alpha-quartz SiO2 (space group P3221), Nb on Si's site, charge 0, spin 1/2, about C2 symmetry, nucleus: Nb with 4 O at 1.89 to 1.90 Å, part of the defect and with the most spin by PBEsol on HSE06 geometries (remark: transition-metal guests' couplings missed their lab check; much of the isotropic part may be the PAW potential's error; the PAW potential put a test molecule's isotropic part far off; the orbital term is left out, and may be large) → ⁹³Nb isotropic hyperfine coupling constant 395 MHz